We ran r2SCAN on Ni8Ge3Si in Imm2 and found that its unit-cell parameter a is 3.950 angstrom, its b-axis lattice constant is 10.03 angstrom and its lattice parameter c is 6.845 angstrom. We ran r2SCAN on a neutral vacancy on the Zn sublattice in I₄Tl₂Zn in #4 (28 atoms/cell) and found that its average outward breathing displacement of the defect's nearest neighbours is -0.194 angstrom and its largest atomic shift in the host crystal is 1.012 angstrom. When InN₃ScY(1 0 0) surface in #129 (9.9 Å thick layer) is calculated with r2SCAN, the average nearest-neighbour interatomic distance is 2.218 angstrom, the film thickness t from the outermost nuclear positions is 8.382 angstrom and the smallest interatomic separation is 2.124 angstrom. We ran HSE06 on GeO₄V in #109 and found that its calculated energy gap is 2.79 eV. We ran v2-sregTM on a neutral vacancy on the La sublattice in antiperovskite InLa₃O in #221 (40 atoms/cell) and found that its average DOS within approximately ±0.4 eV of the Fermi level is 0.670 states/eV per atom. When Ga₂La₃Rh₄(0 1 0) surface in #12 (8.4 Å thick layer) is calculated with HSEsol, the calculated energy gap is 0.00 eV. When Mo₃NbW(1 0 0) surface in #107 (7.9 Å thick layer) is calculated with HSE06, the calculated energy gap is 0.00 eV. We ran r2SCAN+D3(BJ) on Sn at the Mg position in Cu₂MgSc in #225 (1 out of 8) and found that its average DOS within approximately ±0.4 eV of the Fermi level is 0.526 states/eV per atom.